Computed values

Ti3Mo3IrAl (space group R3) / r²SCAN / mass per unit volume: 8.759 g/cm3 / mean NN distance: 2.528 Å / cell length a: 7.031 Å / unit cell dimension c: 8.644 Å / ⟨d⟩ from the Ir site to its 12 NNs: 2.776 Å
CsCl-type InPd, under uniaxial strain of -0.8% in the [110] direction / r²SCAN / mass per unit volume: 10.56 g/cm3 / mean NN distance: 2.819 Å / shortest center-to-vertex distance in the In coordination polyhedron: 2.819 Å / longest In–X distance (X = first-shell neighbor): 2.836 Å / avg. transverse strain εT: 0.314 %